Formula, Space group, Theory, Remark, E_form [eV/atom]
monoclinic Co2Pd2Ni3, "Cm, no. 8", HSE06, doubtful: the cell isn't fully relaxed, -0.22